Computed values

Task: estimate the DFT-r2SCAN result for Mn2FeGa (No. 225).
Answer: interband contribution to ε2 at 0.5 eV 73, interband contribution to ε2 at 0.75 eV 43, interband contribution to ε2 at 1 eV 42, interband contribution to ε2 at 1.25 eV 33, interband contribution to ε2 at 1.5 eV 23 and interband contribution to ε2 at 2 eV 17